- Ca-Y-Pt compound CaYPt2 (space group P4/mmm), +1.5% strain applied along the [001] axis: r2SCAN (remark: doubtful) mean Fermi velocity 6.968 10⁵ m/s
- lead selenide PbSe2 (space group Pa-3): PBEsol calculated band gap 0.28 eV